Computed values

MgAg₃ (No. 12), neutral V_{Ag} (site 1 of 3), 32-atom host supercell by MVS → density of states within about 0.4 eV of the Fermi energy 0.255 states/eV per atom
Ga₂AlAs₃ (No. 22) by r²SCAN → density of states within about 0.4 eV of the Fermi energy 0.323 states/eV per atom
Ni₂VS₄ (No. 74), Fe_{Ni} (4-fold site), 1 of 8 replaced by PBEsol → density of states within about 0.4 eV of the Fermi energy 0.641 states/eV per atom, spin polarisation near the Fermi level 2.97 %, M_tot per cell 3.07 Bohr magnetons, maximum site-projected spin moment 1.183 Bohr magnetons
YPd₉In₂ (No. 123), Ag_{Pd} (site 4 of 4), 1 of 18 replaced by r2SCAN+rVV10 → density of states within about 0.4 eV of the Fermi energy 0.555 states/eV per atom
NiTa2Se6, sheet by MS0 → density of states within about 0.4 eV of the Fermi energy 0.178 states/eV per atom
CeCo3B2 (P6/mmm), Al substituting for Co, 1 in 18 by r²SCAN → density of states within about 0.4 eV of the Fermi energy 0.653 states/eV per atom
SrLaRu₂Ge₂ (No. 99), neutral V_{Sr}, 24-atom host supercell by r2SCAN+SOC → density of states within about 0.4 eV of the Fermi energy 0.504 states/eV per atom
Sc2AgAl2 (P4/mbm) by MS0 → density of states within about 0.4 eV of the Fermi energy 0.638 states/eV per atom